Computed values

Calculations on rhombohedral RbBrF2 [No. 166] with PBEsol+SOC yield a calculated energy band gap of 2.68 eV.
Calculations on monoclinic TaSn2S6 [No. 12] with r²SCAN+D3(BJ) yield a cell volume per atom of 22.3 Å3/atom.